Calculated properties

Compound; Case; Method; Remark; Common logarithm of the rate in s⁻¹ per empty site for crossing the barrier from the gas at 1 Torr and 25 °C; Common logarithm of the rate in s⁻¹ per empty site for crossing the barrier from the gas at 1 Torr and 250 °C; Common logarithm of the rate in s⁻¹ per empty site for crossing the barrier from the gas at 1 Torr and 600 °C; log10 k (k in s⁻¹, reaction from the adsorbed state, 25 °C); log10 k (k in s⁻¹, reaction from the adsorbed state, 250 °C); log10 k (k in s⁻¹, reaction from the adsorbed state, 600 °C)
SiO2 (amorphous, free surface OH: 1.4 nm⁻²); "etch step (*O)SiF3 + H2O(g) → *OH + SiF3(OH)(g) (H2O breaking the last Si-O back bond; once the site has reacted with 2 HF), at the Si that starts bonded to F at 1.56, F at 1.57, F at 1.58 and O at 1.59 Å, whose 1.59 Å bond breaks, 1.45 nm² cell"; transition-state theory on HSE06-D3(BJ)//r²SCAN+rVV10 with a CCSD(T) cluster correction; "r2SCAN+rVV10 missed its lab check on barriers; a higher saddle may lie on the way; one patch of a glass that a learned potential made; one site of one small amorphous model; the surface is metastable, as it has a lower form"; -10.4; -5.4; -2.6; -7.8; 0.5; 4.9